Calculated properties

When VCrRh6 (Pmmn) is calculated with r2SCAN, the mass density is 11.10 g/cc, the E_hull (compound itself excluded from the hull) is 13 meV atom⁻¹, the cohesion energy is 5.38 eV atom⁻¹ and the total density of states (TDOS) at EF is 0.83 per eV per atom. When the magnesium zinc phosphide MgZnP4 (P21/c, monoclinic) is calculated with r²SCAN+rVV10, the mass density is 2.80 g/cc, the E_hull (compound itself excluded from the hull) is 34 meV atom⁻¹ and the cohesion energy is 3.34 eV atom⁻¹. We ran r2SCAN on Fe8N (I4/mmm) and found that its mass density is 7.58 g/cc, its E_hull (compound itself excluded from the hull) is -27 meV atom⁻¹, its cohesion energy is 4.74 eV atom⁻¹ and its total density of states (TDOS) at EF is 0.36 per eV per atom. When it is measured, the density is 7.41 g/cm³ (α''). We ran r²SCAN+U on CrNbO4 (chromium niobate) (Cmmm, orthorhombic) and found that its mass density is 5.33 g/cc and its E_hull (compound itself excluded from the hull) is 29 meV atom⁻¹.